## Ba6Zn2Ga in Fmmm
r²SCAN+rVV10 results
formation energy: -0.21 eV per atom

## FeNi12Ge3 in P4/mmm
DFT-r2SCAN results
remark: the magnetic order is undecided
magnetic moment: 0.41 μB per atom

## Nb3S2 in I4/mmm
optB86b-vdW results
density: 6.65 g/cm³
energy above competing phases: 72 meV/atom
states at Fermi level: 0.42 per eV per atom

## monoclinic As2Se3 in P21/c, (010) facet
RPBE results
adsorption energy of H by RPBE: 0.95 eV

## CaZn2P2 in P-3m1
DFT-HSE06 results
calculated band gap: 1.51 eV

## anticotunnite Mg2Si, (100) facet
DFT-r2SCAN results
remark: on (100), N next to Mg, H to Mg and Si
barrier to splitting adsorbed NH3 in r2SCAN: 1.09 eV
barrier to splitting gaseous NH3 in r2SCAN: 0.16 eV
energy of NH3's fragments side by side in r2SCAN: -1.06 eV
transition-state energy for splitting NH3 in r2SCAN: 0.157 eV

## Li5BaAg2 in Immm
r²SCAN+rVV10 results
formation energy: -0.08 eV per atom

## Hf5N4 in R-3m
DFT-r2SCAN results
magnetic moment: 0.00 μB per atom

## Na2Pb3Br8 in R-3m
r²SCAN+rVV10 results
bulk modulus: 17 GPa

## Bi2MgTiO6 in R3
DFT-r2SCAN results
shear modulus: 44 GPa
Young's modulus: 115 GPa

## Sc3Pt4Al7 in C2/m, neutral Al vacancy, Al-rich
DFT-r2SCAN results
formation energy: 1.97 eV

## DyGa in Cmcm
DFT-r2SCAN results
formation energy: -0.75 eV per atom